DFT results

PBE run on Au4Li in R-3m finished: formation energy = -0.20 eV per atom
PBE run on Hf1 Ni1 Si2 in P4/mmm finished: formation energy = -0.43 eV per atom
PBE+D3(BJ) run on Hf1 Mo1 S4 in Pm finished: formation energy = -1.14 eV per atom
SevenNet-0 (machine-learned potential) run on Pt2Ni6GeSi7 in Pm finished: formation energy = -0.52 eV per atom
PBE run on Ag2 Cu7 In1 Sn2 in P3m1 finished: formation energy = 0.06 eV per atom
r2SCAN run on Al1 Ba1 Ge1 in P-6m2 finished: formation energy = -0.57 eV per atom
PET-OMAD-S (machine-learned potential) run on N3 V1 Zn3 in P6_3/mmc finished: formation energy = -0.24 eV per atom
PBE run on Ba1 Hf2 O6 Sr1 in P4/mmm (remark: doubtful: it includes the strain energy of another functional's geometry) finished: formation energy = -3.43 eV per atom
LDA run on O1 Pb1 in Cmce (remark: doubtful: it includes the strain energy of another functional's geometry) finished: formation energy = -1.25 eV per atom [experiment: O1 Pb1 (P4/nmm): formation enthalpy -219.2 kJ/mol (red form)]
r2SCAN+rVV10 run on Mo3 Re1 S8 in Pmm2 finished: formation energy = -0.91 eV per atom
PBEsol run on ZrSiC2 in P63mc finished: formation energy = 0.02 eV per atom
PBE run on Mg1 O4 Sc2 in I4/mmm finished: formation energy = -2.78 eV per atom